According to DFT-r2SCAN, C1 S5 Sc6 (space group #12) has a field gradient Vzz (C) of 0.02 ×10²¹ V/m².
At the DFT-r2SCAN level, Mo1 Nb3 W1 (space group #12) shows a colour CIELAB (L*) of 80, a colour CIELAB (a*) of 2, a colour CIELAB (b*) of 0.00 and a colour CIELAB (C*) of 2.